* orthorhombic CrSCl (No. 59), two-dimensional structure, 2 layers: HSE maximum local spin moment 2.839 μ_B
* Y3IrPd2Al3 (P31m), Au substituting for Pd, 1 in 6: GGA-PBEsol (remark: doubtful: the average over energy may be far from the value at the Fermi level itself, and can even change the other way) near-Fermi-level density of states (DOS, window half-width ≈ 0.4 eV) 0.702 states/eV per atom
* trigonal CoAgCs2Cl6 (No. 164): HSE heat of formation -1.3 eV per atom
* Ga2AlSb3 (Cmc21), (100) surface, 6.5 Å film: HSE EA 4.2 eV
* rhombohedral Al8ZnNi6 (No. 148): LDA near-Fermi-level density of states (DOS, window half-width ≈ 0.4 eV) 0.322 states/eV per atom
* IrYb, (110)-cut slab, about 12 Å thick: GGA-PBEsol WF 3.6 eV
* triclinic Al12NiCo (No. 2): r²SCAN ρ 3.475 g cm⁻³, mean nearest-neighbour distance 2.531 Å, unit-cell edge length a 5.342 Å, b-axis lattice constant 5.450 Å, lattice constant c 8.161 Å, average bond length from Ni to its 10 closest atoms 2.515 Å
* trigonal Pt2ZrSe6 (No. 164), hafnium-for-zirconium substitution (HfZr), 1 in 4: rev-vdW-DF2 near-Fermi-level density of states (DOS, window half-width ≈ 0.4 eV) 0.201 states/eV per atom
* Ba2RhPdGa (P4/nmm): r²SCAN-L (remark: doubtful) near-Fermi-level density of states (DOS, window half-width ≈ 0.2 eV) 0.406 states/eV per atom
* monoclinic WB (No. 15): GGA-PBEsol near-Fermi-level density of states (DOS, window half-width ≈ 0.4 eV) 0.375 states/eV per atom
* monoclinic ZnN6 (No. 5), fluorine-for-nitrogen substitution (FN) (site 4 of 8), 8.33% F: DSH calculated largest eigenvalue gap in the neighborhood of the Fermi level 5.532 eV, calculated highest occupied to lowest unoccupied eigenvalue gap 5.532 eV, net spin magnetization integrated over the cell 2 μ_B, maximum local spin moment 0.623 μ_B
* orthorhombic CuNiLaCa(010) slab (No. 38), 5.9 Å film: r²SCAN near-Fermi-level density of states (DOS, window half-width ≈ 0.2 eV) 0.822 states/eV per atom
* orthorhombic ordered Ba0.5Ca0.5O(010) slab (No. 62), 7.3 Å film: r²SCAN+rVV10 valence band maximum below the vacuum level 2.9 eV
* rhombohedral AlRhCa2(11-20) slab (No. 160), 4.2 Å film: PBEsol+DMFT largest persistent d-electron local moment in the paramagnet 0.012 μ_B, largest instantaneous d-shell moment m_inst 0.919 μ_B, m*/m_band 1.006
* rhombohedral NiRuTa2Si2(11-20) slab (No. 160), 10.2 Å film: HISS EA 4.3 eV
* rhombohedral Al2NP (No. 160): GGA-PBEsol average volume per atom 15 Å³/atom
* monoclinic Ag2Ba4N (No. 11): MS-PBEl (remark: doubtful: it includes the strain energy of another functional's geometry) heat of formation -0.3 eV per atom
* tetragonal ordered YOBr0.5I0.5 (No. 99): HSE12 calculated band gap E_g 4.8 eV
* Ni2B (Pnma), (001) surface, 9.3 Å film: r²SCAN+rVV10 calculated band gap E_g 0.0 eV; vs measured: bulk Ni2B (I4/mcm): band gap = 0 eV (metallic, no gap)
* tetragonal ordered Ta0.5Nb0.5Sn2 (No. 97): r²SCAN+rVV10 near-Fermi-level density of states (DOS, window half-width ≈ 0.4 eV) 0.526 states/eV per atom, alloy formation enthalpy from the I4/mcm parent compounds TaSn2 and NbSn2 -0.937 meV per atom
* ordered Sb2Se1.5Te1.5, neutral vacancy on the tellurium sublattice (VTe) (site 1 of 3) in a sheet, 20-atom cell: PBE0@PBE (remark: doubtful) valence band maximum below the vacuum level 5.5 eV
* hexagonal Ga3NiRh2Zr3 (No. 189): PET-OMat-S (machine-learned potential) bulk modulus B 140 GPa
* tetragonal Fe5Ta4Sc(110) slab (No. 123), 4.3 Å film: r²SCAN (remark: doubtful) WF 4.2 eV
* monoclinic Mn2La2CGe2 (No. 12), neutral vacancy on the germanium sublattice (VGe), 28-atom cell, from the pure elements: r²SCAN (remark: doubtful: the cells may be in different spin or electronic states, so their differences needn't come from the stated change) defect formation energy -0.4 eV